Calculated properties

- α-cristobalite SiO2(101) slab with single (Q3) silanols at a coverage of 4.9 nm⁻², C atom (in a molecule with no bond to the surface; bonded to N and 3 C) of intact adsorbed tBuNHNH2, adsorbate coverage of 0.61 per nm²: r2SCAN+rVV10 C-N bond distance 1.49 Å, d(C–C) 1.53 Å, z − z(top heavy atom of the adsorbate-free surface) 3.0 Å